Simulation summary

Formula	Symmetry	Case	Functional	Remark	Result
Ta2FeCoPt4	Cmmm	-	r²SCAN	-	average volume per atom 14.7 Å³ per atom
MgHfIrAl	F-43m	-	r²SCAN	-	E_form -0.73 eV/atom
HfS	P63/mmc	-	LAK	-	DOS near EF (about ±0.4 eV) 0.288 states/eV per atom
Mn2SrP2	P-3m1	-	GGA-PBEsol	-	net magnetization 0.69 Bohr magnetons per atom
Sn2ZnMgSe3Te	Cm	-	AM05	-	E_form -0.53 eV/atom
SnZrO4	Cmmm	at 2 GPa	HISS	without LO-TO splitting	highest Γ-point phonon frequency 816 1/cm
In4AlAsBi4	R3m	-	r²SCAN	without LO-TO splitting	highest Γ-point phonon frequency 276 1/cm
Al3P2As	Pmn21	-	DFT-LDA	doubtful	effective mass of electrons 0.31 m₀